First-principles data

## C12H14Cl2N2O2 (C2/c)
r2SCAN+rVV10 shifted to the HSE06 gap results
refractive index at 589 nm for light polarized at 29° to a: 1.61
refractive index for 589 nm light polarised parallel to the b-axis: 1.70
refractive index (589 nm, 47° from c): 1.90